{"compound": "clean Si(001)-2×1", "system": "band of the P-H stretch of PH2 bonded to Ge (one mode per cell) at the reacting site after the step PH3(g) → PH2* + H* (at the two atoms of one dimer (bare Ge and bare Ge)), 2.4 nm² cell", "method": "r2SCAN+rVV10", "remark": "not checked against measurements; this method's intensities are noisy on Si and Ge, and weak ones by twofold or more; the product may have lower forms", "infrared intensity (per cell, field normal to the surface) [km/mol]": 0.0}
{"compound": "α-cristobalite SiO2(101) with 4.9 single silanols per nm²", "system": "band of the bend of OH bonded to Si (mixed with the skeletal bend at CH bonded to two C and Hf; Si-O stretch of OH bonded to Si; the lower in wavenumber of 2 such; one mode per cell) at the reacting site after the step O-H* + Hf(MeCp)2Me(OMe) → O-Hf(MeCp)2(OMe)* + CH4, 1.6 nm² cell", "method": "rev-vdW-DF2", "remark": "not checked against measurements; the product may have lower forms", "infrared intensity (per cell, field normal to the surface) [km/mol]": 34}